Computed values

Task: estimate the r²SCAN result for Ti on the Ni site at the (011) twin boundary in MnP-type NiSi (segregant areal density 1.51 nm^-2) (remark: not checked against measurements).
Answer: minimum E_seg with respect to an equivalent bulk NiSi site (negative if bound) -0.38 eV

Task: estimate the GGA-PBEsol result for the band of the Si-O stretch of O bonded to Hf and Si (one mode per cell) at the reacting site after the step O-H* + Si(nPr)Cl3 → O-Si(nPr)Cl2* + HCl on hydroxylated m-HfO₂(-111) surface (OH coverage: 2.3 nm⁻² terminal, 2.3 nm⁻² bridging) (lateral cell size 1.3 nm²) (remark: not checked against measurements; the product may have lower forms; rough, from few k-points).
Answer: sum of the two in-plane components of the infrared intensity per cell 150 km/mol

Task: estimate the harmonic transition-state theory on RPBE//rev-vdW-DF2 result for the reaction Ta(NH3)Cp(CO)* → Ta(NH2)Cp(CO)* + H* on N-terminated ε-TaN(10-11) (remark: the barrier may be too low, as DFT didn't follow the whole path).
Answer: log10 of the forward rate constant in s⁻¹ at 200 °C 3.5, log10 of the forward rate constant in s⁻¹ at 300 °C 5.2, log10 of the forward rate constant in s⁻¹ at 400 °C 6.3 and log₁₀(k_−1/s⁻¹), reverse step, per site with θ = 1 for each reacting adsorbate, T = 300 °C -11.7

Task: estimate the HSE result for Ga on Si's site next to interstitial H in 4H-SiC in P63mc (4H polytype, charge -1, spin 1/2, on the quasi-cubic site of Si, about Cs symmetry, nucleus: Si with 4 C at 1.87 to 1.91 Å and 1 H at 1.95 Å, 1.95 Å from the atom with the most spin, mean of 2 alike) (remark: this charge is never the stable one; the isotropic part lacks core polarization).
Answer: A_iso(²⁹Si) -29.8 MHz and anisotropic part b of the silicon-29 hyperfine interaction (where A∥ = a + 2b) 0.59 MHz